Simulation summary

[GGA-PBEsol] Ni₂B [#62] (remark: without LO-TO splitting): highest zone-center phonon frequency = 591 cm⁻¹
[GGA-PBEsol] WRhPt [#44] (remark: without LO-TO splitting): highest zone-center phonon frequency = 216 cm⁻¹